DFT results

At the DFT-r2SCAN level, Pt2HgCd (space group I4/mmm) shows a resistivity at 300 K of 4.7 μΩ cm.
At the DFT-HSE06 level, MgBe2H6 (space group P-31m) shows a formation energy of -0.05 eV per atom.
According to DFT-r2SCAN, LiBa3Nb2O5(BO3)2F (space group Amm2) has an electronic permittivity by r2SCAN of 3.76.
According to r²SCAN+rVV10, Sc4Se3S2(3 1 -2) (space group C2/m) has a work function of 3.56 eV.
According to strained cells' stresses (r²SCAN+rVV10), rhombohedral Bi2Te3 (temperature: 600, bands: hse06, carriers: holes, doping: 19) has a longitudinal modulus, as AMSET was given it of 54 GPa.
At the r²SCAN+rVV10 level, AlSiS3 (space group C2/m) shows a formation energy of -0.93 eV per atom.
At the DFT (LDA) level, BaLaScZrO6 (space group C2/m) shows a net magnetic moment of 0.00 μB per atom.
At the DFT-r2SCAN level, ZnAl3GeN5 (space group P1) shows a shear modulus of 120 GPa and a Young's modulus of 299 GPa.
According to DFT-HSE06, Cu3CoAl2O6 (space group C2/m) has a calculated least direct gap of 2.99 eV.
At the DFT-r2SCAN level, Fe2CrWN4 (space group Cmcm) shows a net magnetic moment of 0.00 μB per atom.
According to DFT-r2SCAN, Li2MgHfNb2W3O18 (space group P3) has a largest coupling of a longitudinal thickness vibration of 35.5 %, a largest longitudinal piezoelectric strain coefficient of 54.3 pC/N, a largest longitudinal piezoelectric stress coefficient of 5.24 C/m², a largest transverse coefficient e31,f of a clamped film of 5.47 C/m², a largest longitudinal piezoelectric voltage coefficient of 84.8 mV m/N and a largest harvesting figure e31,f²/ε of 63.8 GPa.
According to linear response in r²SCAN, TiAl4C4 (space group P-3m1) (spin-orbit: if heavy) has an electron-phonon coupling λ of 0.26.